otherwise H-covered Si(110), reaction Ga(C2H5)3(g) → Ga(C2H5)2* + C2H5* (dissociative adsorption) at two bonded surface atoms (bare Si and bare Si), 1.25 nm² cell
functional: RPBE//r2SCAN+rVV10
remark: not checked against measurements
adsorption energy before reaction (negative if bound): 0.13 eV
reaction energy (from the separated reactants to the product): -1.67 eV

Al7ScN8 (Cm, #8), Cr_Sc, ordered alloy
functional: hybrid DFT (HSE06)
remark: less sure for a partly filled d or f shell; the host's gap may be too narrow; this method missed its lab check
transition level above valence band (+2/+1): 0.45 eV
transition level below conduction band (+2/+1): 4.92 eV
transition level above valence band (+1/0): 2.80 eV
transition level below conduction band (+1/0): 2.57 eV
transition level above valence band (0/-1): 3.83 eV
transition level below conduction band (0/-1): 1.55 eV

β-Si3N4(0001) covered with NH2 (6.0 nm⁻²) and NH (6.0 nm⁻²), band of the antisymmetric N-H stretch of NH2 bonded to Hf (one mode per cell) at the reacting site after the step N-HfCl3* + NH3 → N-HfCl2(NH2)* + HCl (earlier: HfCl4 binds at N-H and loses Cl as HCl), simulation cell of 1.5 nm²
functional: rev-vdW-DF2
remark: not checked against measurements; the product may have lower forms
infrared intensity (per cell, field normal to the surface): 0.1 km/mol

a-Ga-Zn-O (cation ratio Ga:Zn = 1:1), Ga atom (neighbours O at 1.83, 1.83, 1.84 and 1.87 Å; nearest metal Zn at 3.10 Å; 2.27 Å from the defect) at interstitial H (charge +1; as a hydroxyl; nearest metals Ga at 2.3 Å, Zn at 2.3 Å, Ga at 2.4 Å, Ga at 2.6 Å and Zn at 2.8 Å)
functional: LAK ΔSCF on r2SCAN geometries
remark: not checked against measurements; a learned potential made the glass; without the cell's charged background, about 0.2 eV higher per unit of positive charge
core-level Ga 2p binding-energy shift (relative to its element's mean in the defect-free film): 0.53 eV

CCHCHCHCCHC(ads) on Rh(111)
functional: rev-vdW-DF2
net Bader charge on the adsorbate: -0.79 e
work function change on adsorption (one adsorbate per 1.01 nm²): -0.88 eV
highest harmonic wavenumber of the adsorbate: 3075 cm-1

short-circuited Pt(110)/Hf0.5Zr0.5O2(001)/Pt(110) capacitor with a polar Pca2_1 film, 8-cation-plane slab with ordered cations, fcc Pt epitaxially strained to the slab, atomically abrupt contacts, no domain walls, zero of polarization at cubic fluorite
functional: TASK on r2SCAN+rVV10 geometries
remark: the same calculation in r2SCAN+rVV10 missed its lab check; the electrode is strained by up to 5.7%; an electrode reconstructed; includes any change in the interface's bonding
change in the electron barrier on polarization switching (pointing away from the electrode minus toward it): -0.52 eV

PdCa3 (Pnma, #62), geometry optimized at the r²SCAN level, axis convention c < a < b
functional: hybrid DFT (HSE06)
product ρλ of resistivity and mean free path (constant mean free path, along a): 24.1 ×10⁻¹⁶ Ω m²
product ρλ of resistivity and mean free path (constant mean free path, along b): 29.5 ×10⁻¹⁶ Ω m²
product ρλ of resistivity and mean free path (constant mean free path, along c): 22.6 ×10⁻¹⁶ Ω m²
product ρλ of resistivity and mean free path (constant mean free path, from the conductivity's mean over directions): 25.1 ×10⁻¹⁶ Ω m²

NiSi (Pnma, #62), V_Ni
functional: r2SCAN + defect scattering theory
remark: not checked against measurements
residual resistivity in the dilute limit (averaged over directions): 11.2 μΩ cm per at.%
residual resistivity in the dilute limit (along a): 10.9 μΩ cm per at.%
residual resistivity in the dilute limit (along b): 8.02 μΩ cm per at.%
residual resistivity in the dilute limit (along c): 14.8 μΩ cm per at.%